DFT results

Heusler TiCo2Al (space group Fm-3m), Re substituting for Al, 1 in 8 by MVS → density of electronic states g(E) within roughly 0.4 eV on either side of the Fermi level 0.415 states/eV per atom, spin polarisation of the electronic states near the Fermi level 55.52 %, M_tot per cell 12.01 μB, highest spin magnetic moment among all atomic sites 1.208 μB